1. Cr$_{2}$Na$_{3}$Te$_{6}$Zr in C2/m: r²SCAN+rVV10 plasma frequency 1.07 eV, rms Fermi velocity 1.66 ×10⁵ m/s, resistivity times mean free path 77.8 ×10⁻¹⁶ Ω m², lowest plasma frequency 0.74 eV, highest plasma frequency 1.22 eV, resistivity times mean free path along best axis 63.7 ×10⁻¹⁶ Ω m²
2. C$_{14}$H$_{8}$Cu$_{2}$N$_{6}$O in C2/c: r²SCAN+rVV10 volume 10.6 Å³/atom